* WTi3O8 in Cmmm, Bi substituting for Ti (site 1 of 2), 1 in 6: PBE+U DOS within ~0.4 eV of E_F 0.209 states/eV per atom, electron spin polarization in an energy window around E_F 49.30 %, total spin magnetic moment of the cell 3.022 μ_B, maximum site-projected spin moment 0.713 μ_B
* (10-10)-oriented K5AuSb2 surface in R-3m, 6.9 Å slab: GGA-PBE average nearest-neighbour interatomic distance 3.124 Å, slab thickness d between the centres of the outermost atoms 8.414 Å, separation of the closest pair of atoms 2.585 Å
* (10-10)-oriented Cd3Se2Te surface in P63mc, 3.8 Å slab: PET-MAD-S 1.6 (machine-learned potential) specific surface energy 0.3 J m-2
* CaCo2P2 in I4/mmm, (100) surface, 3.9 Å film: GGA-PBE average nearest-neighbour interatomic distance 2.227 Å, slab thickness d between the centres of the outermost atoms 2.716 Å, separation of the closest pair of atoms 2.088 Å
* TiPN3 in Amm2, C substitutional on N (next to 1 P), on 1 of 18 sublattice sites: HSE calculated widest gap in the density of states around E_F 1.335 eV, calculated HOMO-LUMO gap 1.335 eV, total spin magnetic moment of the cell 1 μ_B, maximum site-projected spin moment 0.307 μ_B
* Hf2GeSiO8 in C2, La substitutional on Hf (site 2 of 2), on 1 of 4 sublattice sites: r²SCAN total spin magnetic moment of the cell 1 μ_B, maximum site-projected spin moment 0.298 μ_B
* Ge3Si5 in Pm, neutral Xe interstitial, 32-atom supercell: GGA-PBEsol greatest distance moved by any host atom 1.638 Å
* thortveitite (Sc2Si2O7) in C2/m: GGA-PBE calculated E_gap 4.3 eV
* BaSeS3 in P21/m: GGA-PBEsol a-axis length 5.743 Å, b-axis length 6.614 Å, cell parameter along the c axis 7.189 Å, density 4.010 g/cc, average nearest-neighbour interatomic distance 2.411 Å, β angle of the conventional unit cell 108.6 deg
* Mg3Zn2O5 in C2/m, (100) surface, 13.1 Å film: GGA-PBE E_vac − E_F 5.1 eV
* Si8GeC7 in Pm: PET-MAD-S 1.6 (machine-learned potential) E_f 0.4 eV per atom
* CoFe in Cmmm, (010) surface, 11.9 Å film: GGA-PBEsol E_vac − E_F 5.0 eV